Calculated properties

dibismuth tritelluride (Bi2Te3), 2D sheet; PBE0@PBE; ionization potential 5.92 eV
monoclinic Cu6V2S4TeSe3 (space group Cm, monoclinic), -0.5% biaxial strain in the (001) plane; SevenNet-0+D3(BJ) (machine-learned potential); energy relative to the unstrained cell 0.187 meV/atom; mean in-plane stress, positive in tension -0.306 GPa